Computed values

## the reaction NH* + O* → OH* + N* on Si/Ti-terminated Ti5Si3(0001)
r²SCAN+rVV10//rev-vdW-DF2 results
remark: not checked against measurements; run without spin, with rev-vdW-DF2's change with spin added; the program warned about an electronic state; an adsorbed atom has sunk below the surface
ΔrE for separately adsorbed species: -0.33 eV

## amorphous Ga-Zn-O with Ga:Zn = 2:1, O atom (bonded to 3 Ga; 3.29 Å from the defect) at an O vacancy (charge 0; the missing O was bonded to 2 Ga and 1 Zn; nearest metals Ga at 1.4 Å, Zn at 1.7 Å, Ga at 1.8 Å, Zn at 3.3 Å and Ga at 3.5 Å)
r2SCAN meta-GGA results
remark: such values missed their lab check; a learned potential made the glass
¹⁷O NMR quadrupolar coupling parameter C_Q: 5.06 MHz
quadrupolar asymmetry: 0.59

## monoclinic ZrO2 (space group #14), Pb_Zr, charge +1, spin 1/2, about C1 symmetry
DD-PBE0 on HSE06 geometries results
total spin-up minus spin-down population of the O atoms: 1.04 electrons
total spin-up minus spin-down population of the Pb atoms: 0.00 electrons
total spin-up minus spin-down population of the Zr atoms: -0.04 electrons

## gas-phase dissociative electron attachment e⁻ + Nb(SiMe3)Cl4 → Nb(SiMe3)Cl3 + Cl⁻
B2GP-PLYP-D3(BJ)//ωB97X-D3(BJ) results
remark: not checked against measurements
0 K thermochemical limit for the reaction: -0.05 eV

## CoSi (space group #198), unsupported 1.77-nm-thick nanosheet with (111) faces, made, 28 atomic layers, unlike faces with the top one Co-terminated and cut 0.71 Å above the next Si layer, 300 K, current along [1-21]
r2SCAN meta-GGA results
remark: not checked against measurements; magnetic here, unlike the bulk, perhaps spuriously; functionals differ widely on its moments
G_ball/W: 1.60 G₀/nm
G_ballistic/A: 0.0699 ×10¹⁵ S/m²
ballistic conductance per unit area relative to bulk: 1.05
bulk-normalized conductivity (CRTA, same τ as bulk): 0.825
majority-spin fraction of the ballistic conductance: 91 %

## thermal ALD of Cu on Cu(111) from [Cu(iPr-amd)]2, then B2H6, doses: 10 Pa for 2 s then 100 Pa for 10 s, with 5 s purges, iPr-amd: N,N'-diisopropylacetamidinate
a mean-field microkinetic model on RPBE//rev-vdW-DF2 (worse than guessing on published processes) results
remark: this model missed its lab check; the precursor already loosens a ligand as it lands; the model has no sink for the precursor's carbon, so any that stays limits growth; no growth of Cu, with solid B13C2 favoured; that may be false, as this functional puts deposition too far uphill
net growth per cycle (GPC) of Cu at 400 °C: 0.00 atoms/nm²

## vacuum-separated HfO2 (100) slab containing 6 cation planes and constructed from the non-centrosymmetric orthorhombic structure (space group Pca2_1), polar axis c, with 2 NH3 taken up on each face per 25 Å² cell
r²SCAN+rVV10 results
remark: not checked against measurements; it may have no barrier to the lower form; only metastable
layer-resolved ECoN averaged over both slab faces, cation layer 1 from the surface: 5.5
layer-resolved ECoN averaged over both slab faces, cation layer 2 from the surface: 6.0

## In vacancy near the interface of Al2O3 on an In-terminated InP(001) surface, 6.5 Å into the InP from interface 1, the upper cation-terminated (001) face of InP against Al2O3, at a site bonded to 4 P
HSE06 hybrid DFT results
remark: one site in one model; the defect moves or rebonds away from this site; not converged with the cell's size; this method missed its lab check; includes rebonding
mass-weighted distortion ΔQ (+1/-3): 18.8 amu^½ Å

## Ti substituting for Si at the coincidence interface of Si-terminated CoSi2(111) with Ti(0001), one solute atom per 0.86 nm², matched at 7:12 surface cells, rotated by 10.9°, Ti strained by -2.2% and -2.2%
r2SCAN meta-GGA results
remark: not checked against measurements; an idealized interface, with no sites tried inside the Ti; the partner has distorted; the host has moments that may be an artifact; the interface was relaxed in a higher electronic state
solute segregation energy to the energetically preferred site from a substitutional site in bulk CoSi2 (negative if bound): -0.45 eV

## amorphous mixed oxide of indium, gallium and zinc in the atomic proportions 1:2:1, Ga atom (bonded to 5 O at 1.85 to 2.14 Å), defect-free, quenched sample 7
HSE06 on r²SCAN geometries results
remark: such values missed their lab check; a learned potential made the glass
NQCC C_Q for Ga-71: -23.8 MHz

## gaseous MoSF2, name: difluorosulfidomolybdenum
binary-encounter-Bethe (BEB) theory on Hartree-Fock orbitals with an ωB97M-V threshold results
remark: not checked against measurements
total cross section for ionization by electron impact at 10 eV: 0.0239 Å²
total cross section for ionization by electron impact at 12 eV: 0.175 Å²

## gaseous GaCp, name: (cyclopentadienyl)gallium
binary-encounter-Bethe (BEB) theory on Hartree-Fock orbitals with an ωB97M-V threshold results
remark: not checked against measurements
total cross section for ionization by electron impact at 10 eV: 0.748 Å²

## 4H-SiC (space group P63mc), Ga on Si's site next to S on C's site, 4H polytype, charge 0, spin 1/2, on the hexagonal site of C and the hexagonal site of Si, about C1 symmetry, nucleus: C with 4 Si at 1.84 to 1.89 Å, 1.84 Å from the atom with the most spin
HSE06 hybrid DFT results
remark: may not be the lowest state of this charge; the cell is far too small for this state; sensitive to the k-mesh; rough, as it's sensitive to the k-mesh
smallest-magnitude principal value of the ¹³C hyperfine tensor: 40.1 MHz
middle principal component of the carbon-13 HFC tensor (ordered by magnitude): 41.8 MHz
largest-magnitude principal component of the carbon-13 HFC tensor: 42.3 MHz
core contribution to A_iso(¹³C): 2.37 MHz

## zinc-blende GaP (space group #216), nearest-neighbor S_P–v_Ga pair, in its lowest form at each charge
DD-r²SCAN results
remark: not checked against measurements
lowest principal value of the defect elastic dipole, q = -1, Fermi energy at the valence-band maximum (expansion positive): -9.5 eV
elastic dipole P_mid (intermediate eigenvalue, positive for outward expansion of the crystal), charge -1, EF = VBM: -3.7 eV
highest elastic dipole principal value for the defect with charge -1, Fermi level at the top of the valence band (expansion positive): -2.4 eV

## gas-phase oxidative addition Pt(CH3)2(cod) + HF → PtH(CH3)2(cod)F, cod: 1,5-cyclooctadiene
ωB97X-D3(BJ) results
remark: the path may end in a higher isomer of the product
ΔSr(T = 298 K, P = 1 bar): -138.4 J/(mol K)
ΔZPE of reaction: 10.6 kJ mol⁻¹

## amorphous In-Ga-O with In:Ga = 3:1, 108 O atoms, defect-free, quenched sample 6
r2SCAN meta-GGA results
remark: not checked against measurements; a learned potential made the glass
atom-to-atom spread (1σ) of the initial-state O 1s shift: 0.33 eV
minimum initial-state ΔBE(O 1s) referenced to the average BE: -0.74 eV
most positive initial-state O 1s chemical shift from the average binding energy of these oxygen atoms: 0.85 eV

## elementary step Si(CH3)2(CHCH2)* → Si(CH3)(CHCH2)* + CH3* over Al/Cu-terminated CuAl2(101) (θ phase)
r²SCAN+rVV10//rev-vdW-DF2 results
remark: not checked against measurements; the surface itself rearranges
ΔrE for separately adsorbed species: 0.26 eV

## SiH3N(CH3)2 + PH3 → PH2SiH3 + HN(CH3)2 (gas-phase protonolysis)
r²SCAN-D4//ωB97X-D3(BJ) results
enthalpy change from reactants to products at 298 K: 26.6 kJ mol⁻¹

## α-cristobalite SiO2(101) terminated by 4.9 non-geminal single silanol groups per nm², reaction O-SiMe3* + Zr(NMe2)4 → O-Zr(NMe2)3* + SiMe3(NMe2) (inhibitor's displacement; following O-H* + SiMe3(NMe2) → O-SiMe3* + HNMe2; the grafted Si is bonded to one O of the surface), 1.63 nm² cell
ωB97M-V//r²SCAN+rVV10 results
remark: not checked against measurements; includes a rearrangement after desorption; other bonds change too
desorption energy of the gas-phase product: -0.63 eV

## Zr at the coincidence-site interface joining Mo(110) to TiN(001), one solute atom per 0.84 nm², matched at 12:10 surface cells, rotated by 26.2°, TiN strained by -1.9% and -4.1%
r2SCAN meta-GGA results
remark: not checked against measurements; an idealized interface, with no sites tried inside the TiN; the fracture surfaces are metastable
free-surface segregation energy of a solute from a substitutional site in bulk Mo to the Mo fracture surface (negative if bound): -1.24 eV

## Si0.5Ge0.5(100)-(2×1) with the dangling bond of every dimer atom saturated by one H, N atom (in C6H18AlN3; bonded to 2 C and Al, and to Si of the surface) of reacted Al(NMe2)3 (inserted into a surface Ge-Si bond), coverage 0.82 per nm²
r²SCAN ΔSCF on r²SCAN+rVV10 geometries results
remark: not checked against measurements; one random arrangement of the alloy; other products may be lower
ΔEB(N 1s) relative to N bonded to 2 C and Al in Al(NMe2)3(g): 0.99 eV
initial-state part of the N 1s shift (relative to N bonded to 2 C and Al in gaseous Al(NMe2)3): 2.84 eV
final-state (screening) part of the N 1s shift (relative to N bonded to 2 C and Al in gaseous Al(NMe2)3): -1.85 eV

## diamond(100)-(2×1) with H on both atoms of every dimer, one each, etch step (*C)2(*CH)CH + Br(g) → (*C)2(*CH)C• + HBr(g) (Br• taking H), 1.01 nm² cell
r²SCAN+rVV10 results
remark: without the halogen atom's spin-orbit coupling
change in zero-point energy from the separated reactants to the separated products: -0.18 eV

## gaseous GaH3(NH3), name: amminetrihydridogallium
binary-encounter-Bethe (BEB) theory on G0W0 levels//ωB97X-D3(BJ) results
remark: not checked against measurements
kiz (Maxwellian, Te = 2 eV): 2.7e-16 m³/s
kiz (Maxwellian, Te = 3 eV): 2.1e-15 m³/s
kiz (Maxwellian, Te = 5 eV): 1.2e-14 m³/s
kiz (Maxwellian, Te = 10 eV): 5.9e-14 m³/s

## reactant complex of the gas-phase ligand exchange Ta((CH3)3CN)(N(CH3)2)3 + BH3 → TaH((CH3)3CN)(N(CH3)2)2 + BH2N(CH3)2, singlet
PBE0-D3(BJ)//ωB97X-D3(BJ) results
remark: not checked against measurements
relative enthalpy at 298 K (vs. separated reactants): -182.8 kJ mol⁻¹

## gas-phase ion-pair formation e⁻ + Hf(OMe)4(py) → Hf(OMe)4⁻ + pyridine⁺ + e⁻, py: pyridine
B2GP-PLYP-D3(BJ)//ωB97X-D3(BJ) results
remark: not checked against measurements
0 K thermochemical limit for the reaction: 10.67 eV

## 2-atom Zn nanocluster on adsorbate-free beta-Si3N4(0001), lowest flat-lying form
r²SCAN+rVV10 results
remark: the surface is metastable, as it has a lower form; the flat form isn't level
shortest Zn-Zn distance in the cluster: 3.00 angstrom
minimum distance to surface N atoms: 1.99 angstrom
cluster net charge from Bader analysis: 1.61 e
net spin magnetisation of the cluster by Hirshfeld partitioning: 0.1 μ_B
adhesion energy relative to the free cluster frozen in its supported geometry (positive = bound): 3.58 eV

## c-Si, nearest-neighbor Ga_Si–Co_i pair, charge 0, spin 1, about C3v symmetry, nucleus: Ga with 4 Si at 2.35 to 2.45 Å and 1 Co at 2.43 Å, part of the defect, 2.43 Å from the atom with the most spin
r²SCAN on HSE06 geometries results
N↑ − N↓ in the atom's Voronoi cell: 0.072 electrons

## cubic BAs (space group #216), nearest-neighbor C_As–v_B pair, charge -1, C3v symmetry, local vibrational mode: the highest of 5, 2-fold degenerate
HSE06 at r²SCAN's lattice results
remark: the ground state's spin is unsure; another spin is lower in r2SCAN
harmonic frequency calculated in the 64-atom host supercell with one k-point: 900 1/cm

## InGaZnO4 (space group #10), nearest-neighbor W_In–v_Ga pair, with its cations ordered, on the In site with 6 O neighbours at a mean 2.19 Å, net spin 0 μB at charge 0 and 1 μB at charge -1, in a metastable form at charge 0
HSE06 hybrid DFT results
remark: the same atoms are lower as another defect; such barriers missed their lab check, and real ones can be far lower
Eb,n (classical, CC diagram, q = 0 before capture): 0.23 eV
classical activation energy for hole capture at charge -1, from the CC diagram: 1.30 eV

## bare TiO2-terminated tetragonal SrTiO3(001), etch step *OH + *OH → *O + H2O(g) (H2O forming from OH and a neighbouring OH; once the site has reacted with 2 HCl), 1.21 nm² cell
r²SCAN+rVV10 results
remark: the initial surface may have a lower form
ΔZPE of the barrier: -0.08 eV
ΔE_ZPE for the reaction to the separated products: -0.11 eV

## Ge-substituted Al site in an a-Al2O3 stack with Mo(110) electrodes on both sides and 6.2 more O per square nanometre, 2.4 Å from the electrode's outer plane at interface 1, at a site bonded to 5 O, 8.9×10¹³ per cm²
r2SCAN meta-GGA results
remark: one site in one model; includes a wider rearrangement of the stack; not checked against measurements
formation energy at the electrode's Fermi level (against Ge and fcc Al): 3.82 eV

## RuAl (space group #221), atomic carbon adsorbed on the (110) surface, unreconstructed, with the step along [1-11], on the vicinal (5 4 -1) surface with terraces 10.9 Å wide, one C per 10.3 Å of step, with C at the step, bonded to 1 Ru of the step's edge and 1 Ru of the terrace
DFT (PBEsol) results
remark: not checked against measurements; on a coarse k-mesh; may be a saddle
site energy referenced to the most favourable position at the step: 0.77 eV